First-principles data

Task: estimate the optB88-vdW result for HfSiC2 in P6_3mc, hexagonal ((0001) in-plane biaxial strain of -1.6%).
Answer: calculated band gap 0.8 eV

Task: estimate the TPSS result for ScGe2TaO6 in Fm-3m (at 1.5 GPa).
Answer: CBM effective mass 0.28 m0